DFT results

According to r2SCAN+rVV10, a shorted capacitor of wurtzite Ga0.67Sc0.33N (0001) between Al-ended RuAl(001) electrodes (8 cation planes thick, ordered alloy with zigzag chains of the rarer cation, CsCl-type RuAl strained to fit the film, abrupt single-domain model) (remark: not checked against measurements) has a polarisation perpendicular to the film for its central atomic structure at E = 0, relative to the h-BN-like layered phase of 114.8 μC/cm2, an electric displacement field (D) at the film midplane of 114.1 μC/cm2, a perpendicular strain ε⊥ at the centre of the film, measured from bulk with the same in-plane lattice of 0.1 % and a mean cation–anion relative polar displacement along the plane normal in the bulk of 0.58 angstrom.
According to r2SCAN, a Ga atom (bonded to 4 O; 3.16 Å from the defect) at interstitial H (charge +1; as a hydroxyl; nearest metals Ga at 2.4 Å, Zn at 2.5 Å, Ga at 3.2 Å, Ga at 3.3 Å and In at 3.4 Å) in non-crystalline InGaZnO4 formed by cooling at 270 kelvin per picosecond (remark: not checked against measurements; a learned potential made the glass; without the cell's charged background, about 0.2 eV higher per unit of positive charge; with the core hole its sign may differ) has a ΔEB(Ga 1s, initial state) with respect to the pristine-film Ga average of 0.12 eV and an initial-state Ga 1s core-level binding energy shift relative to the same atom in the defect-free structure of -0.05 eV.
At the optB88-vdW//rev-vdW-DF2 level, the dissociation of adsorbed SiH4 into adsorbed SiH3 and H on Si-precovered Mo(321) (5.4 Si atoms per nm²) (supercell area of 1.11 nm²) (remark: the same calculation in rev-vdW-DF2 missed its lab check on clean surfaces' barriers; an adsorbed state may be short-lived) shows a reverse activation energy relative to the separately adsorbed products of 0.88 eV.
According to r2SCAN molecular dynamics, one impact of a neutral 50 eV Ar atom on restructured amorphous Si3N4 with fluorine and NH (incident at 55° from the normal, on a line that passes 0.90 Å from H 0.7 Å above the top and 0.89 Å from N at the top, slab at 0 K, depths below the host's highest atom, negative above it) (remark: one trajectory, not a mean; a learned potential made the glass) has an E_kin,slab(t = 213.7 fs) of 11.22 eV and an E_kin,slab(t = 294.7 fs) of 7.88 eV.
At the rev-vdW-DF2 level, the band of the C-C stretch of CH2 bonded to C and Si (mixed with the rock of CH3 bonded to C; C-C stretch of CH3 bonded to C; one mode per cell) at the reacting site after the step Si-H* + Si(nPr)(OMe)3 → Si-Si(nPr)(OMe)2* + MeOH on H-passivated Si(100)-2×1 surface made up of H–Si–Si–H dimers (1.2 nm² surface cell) (remark: the product may have lower forms) shows a harm. freq. of 885 cm-1.
According to DD-PBE0 on HSE06 geometries, a nearest-neighbor Cl_C–B_C pair in 4H-silicon carbide (space group P63mc, No. 186) (4H polytype, charge -1, spin 1/2, on the hexagonal site of C and the quasi-cubic site of C, about C1 symmetry, nucleus: Si with 3 C at 1.83 to 1.84 Å, 1 Cl at 2.45 Å and 3 Si at 2.64 to 2.65 Å, with the most spin) has a ∫(ρ↑ − ρ↓) dV over the atom's Voronoi cell of 0.311 electrons.
At the PBEsol on HSE06 geometries level, a nearest-neighbor V_O–N_O pair in zircon-type ZrSiO4 (charge +2, spin 1/2, about Cs symmetry, nucleus: Si with 3 O at 1.63 Å and 1 N at 1.77 Å, 1.77 Å from the atom with the most spin) shows a ∫(ρ↑ − ρ↓) dV over the atom's Voronoi cell of 0.013 electrons.
At the r2SCAN level, polar orthorhombic (Pca21) HfO2 with Gd on 6.25% of the cation sites and compensating vacancies on 1.56% of the O sites ((001) film at 0% biaxial strain, one quasi-random Hf30Gd2O63 cell, uniform polarization reversal through the tetragonal structure) (remark: the same calculation in r2SCAN+rVV10 missed its lab check; real films switch at far lower fields) shows an Ec,int from the path's maximum slope, forward direction of 14.3 MV/cm and an Ec (intrinsic, max. path slope, backward) of 12.0 MV/cm.
According to r2SCAN, a nearest-neighbor La_Al–Ge_Al pair in alpha-alumina (space group R-3c, No. 167) (charge +1, atom: O with 2 Al at 1.85 to 1.90 Å, 1 Ge at 1.93 Å and 1 La at 2.53 Å, 1.9 Å from the defect) has an O Bader charge q (ground state) of -1.52 e and a Bader charge difference Δq of O (defective minus pristine crystal) of 0.16 e.
At the r2SCAN ΔSCF level, an O atom (neighbours Ga at 1.85 Å (which has 4 O), Ga at 1.93 Å (3 O), Zn at 2.08 Å (4 O); 3.7 Å from the defect) at an O vacancy holding one H (charge -1; as H on metal; the missing O was bonded to 2 Ga and 1 Zn; nearest metals Ga at 1.8 Å, Ga at 1.9 Å, Ga at 3.1 Å, Ga at 3.1 Å and Zn at 3.3 Å) in amorphous Ga-Zn oxide (Ga:Zn = 2:1) (remark: not checked against measurements; a learned potential made the glass; metals trap two of the electrons; without the cell's charged background, about 0.2 eV higher per unit of positive charge) shows a ΔBE(O 1s) relative to the O mean in the defect-free film of 0.02 eV.
At the LAK on r2SCAN geometries level, an H atom (neighbours Ga at 1.64 Å (which has 4 O), Zn at 1.78 Å (4 O); nearest O at 2.44 and 2.47 Å) at an O vacancy holding one H (charge 0; as H on metal; the missing O was bonded to 1 Ga and 3 Zn; nearest metals Zn at 1.5 Å, Ga at 2.0 Å, Zn at 2.5 Å, Ga at 3.1 Å and Zn at 3.1 Å) in In-Ga-Zn oxide (amorphous, 1:3:6 metal atomic ratio) (remark: not checked against measurements; a learned potential made the glass; this form is never the stable one in HSE06) shows an isotropic ¹H HFCC of 13.8 MHz, a smallest-magnitude principal value of the ¹H hyperfine tensor of 12.1 MHz, a principal hyperfine parameter Aii of ¹H (second largest in magnitude) of 12.8 MHz and a largest-magnitude principal value of the ¹H hyperfine tensor of 16.6 MHz.
At the transition-state theory on RPBE//r2SCAN+rVV10 level, the etch step (*Ge)3GeF + H2O(g) → (*Ge)3Ge(OH) + HF(g) (H2O replacing F) on F-terminated Ge(111) with one F per top-layer Ge atom (1.25 nm² supercell) (remark: r2SCAN+rVV10 missed its lab check on barriers) shows a log10 of the gas-surface reaction rate per open site in s⁻¹ at 1 Torr and 25 °C, gas phase as the initial state of -9.8, a log10 of the gas-surface reaction rate per open site in s⁻¹ at 1 Torr and 250 °C, gas phase as the initial state of -4.8 and a log10 of the gas-surface reaction rate per open site in s⁻¹ at 1 Torr and 600 °C, gas phase as the initial state of -2.0.
At the PBEsol level, randomly placed Mo atoms on Ni sites in orthorhombic nickel monosilicide (space group Pnma, No. 62) (12.0 defects per 100 lattice sites, i.e. 24% of the Ni sublattice) (remark: a cell changed shape, which a film might not allow) shows a root-mean-square displacement of atoms from their ideal lattice positions of 0.17 angstrom and a peak principal strain w.r.t. the perfect crystal of equal volume, any cell, error up to 2 percentage points of 9.3 %.
At the r2SCAN+rVV10 on rescaled rev-vdW-DF2 geometries level, upward diffusion of subsurface nitrogen at the Co/Si-terminated (100) facet of CoSi (adsorbed nitrogen at 5.1 atoms per nm² (4 per cell), only the most loosely bound atom below the surface, moving from its most favorable site between 2.15 and 4.3 Å deep to the most favorable one at most 2.15 Å deep) (remark: not checked against measurements; the slab may have a lower magnetic state; the saddle leads to a state with another adatom moved; not the effective barrier, as the route passes a lower minimum that would trap the atom) shows an energy of the saddle point relative to the starting site, without zero-point energy of 1.02 eV.
According to r2SCAN+rVV10, perovskite BaTiO3 with 1 In and 1 Ta both substituting for Ti per 8 formula units (most stable of the configurations tested, unstressed, monoclinic Cm) (remark: not checked against measurements) has an average Ba bond length of 2.857 angstrom, a shortest Ba bond length of 2.773 angstrom, a Ba-site ECoN of 11.9, a Δr_max(Ba) from the ideal site of 0.14 angstrom, an average Ti bond length of 1.938 angstrom and a shortest Ti bond length of 1.818 angstrom.
At the r2SCAN ΔSCF on r2SCAN+rVV10 geometries level, a surface Co atom (bonded to 9 Co, and to O of the adsorbate; 0.1 Å above the adsorbate-free surface's top heavy atom; one of 2 alike) beside intact adsorbed acetone on bare Co(0001) (coverage 1.19 per nm²) (remark: its calibration, in a metal, may not carry over; about the mean of a spin-split line) shows a BE(Co 2p3/2) relative to the Fermi edge with single-line experimental calibration of 778.35 eV.